DFT results

[SOGGA] monoclinic ordered Ba0.5Ca0.5IrO4 (space group C2, No. 5): magnetic moment per atom = 0.2 μB per atom
[PBEsol] trigonal Fe2Co (space group P-3m1, No. 164), biaxial ε∥ = +1.2%, (0001) plane: magnetic moment per atom = 2.3 μB per atom